Compound  Case  Method  Remark  in-plane infrared intensity Ix + Iy per cell [km/mol]
α-cristobalite SiO2(101) with a single-silanol density of 4.9 nm⁻²  band of the bend of CH bonded to two C (mixed with the motion of the slab's own bonds; the 8th highest in wavenumber of 8 such; one mode per cell) at the reacting site after the step O-H* + SiPh(OMe)3 → O-SiPh(OMe)2* + MeOH, 1.6 nm² surface cell  PBEsol  not checked against measurements; another conformer than in r2SCAN+rVV10; the product may have lower forms; less sure, as it couples to atoms that were held; rough, from few k-points  140